First-principles data

1. GdPt₃ (space group Pm3̄m), (221) surface plane: DFT (r2SCAN) surface energy per unit area 1.77 J m⁻²